Calculated properties

Crystal & Case & Theory & Result \\
\hline
reaction Ru(cymene)(chd)* → Ru(cyclo[CH2CHCHCHCHCH])(cymene)* + H* on Ru(0001) precovered with 0.6 cymene per nm² & 1.59 nm² cell, chd: 1,3-cyclohexadiene, cymene: p-cymene & rev-vdW-DF2 & d$_{TS}$(C-H), breaking bond 1.57 Å; imaginary frequency of the transition state (magnitude, rigid slab) 856 cm-1; Q$_{ads}$^TS (Bader, net) -0.15 e; zero-point energy correction to the forward activation energy -0.10 eV \\
loss of one H atom from adsorbed CH$_{3}$CO to the W(110) surface, leaving CH$_{2}$CO* and H* & - & rev-vdW-DF2 & d$_{TS}$(C-H), breaking bond 1.54 Å; imaginary frequency of the transition state (magnitude, rigid slab) 977 cm-1; Q$_{ads}$^TS (Bader, net) -1.34 e; zero-point energy correction to the forward activation energy -0.12 eV \\
cyclo[C(CHCH)CHCHCHCH]* + * → cyclo[C(CHC)CHCHCHCH]* + H* over Mo(110) & - & rev-vdW-DF2 & d$_{TS}$(C-H), breaking bond 1.72 Å; imaginary frequency of the transition state (magnitude, rigid slab) 881 cm-1; Q$_{ads}$^TS (Bader, net) -1.75 e; zero-point energy correction to the forward activation energy -0.11 eV \\
the reaction CCHCH2CCCH2CH2CHO* + O* → CCHCH2CCCH2CH2CO* + OH* on Ir(211) & - & rev-vdW-DF2 & d$_{TS}$(C-H), breaking bond 1.37 Å; H-O bond length in the transition state (forming bond) 1.28 Å; imaginary frequency of the transition state (magnitude, rigid slab) 1393 cm-1; Q$_{ads}$^TS (Bader, net) -1.48 e; zero-point energy correction to the forward activation energy -0.15 eV \\
reaction Rh(cod)(Cp)* → Rh(cyclo[CCHCHCHCH])(cod)* + H* on Rh(111) & cod: 1,5-cyclooctadiene & rev-vdW-DF2 & d$_{TS}$(C-H), breaking bond 1.43 Å; imaginary frequency of the transition state (magnitude, rigid slab) 254 cm-1; Q$_{ads}$^TS (Bader, net) 0.15 e; zero-point energy correction to the forward activation energy -0.13 eV \\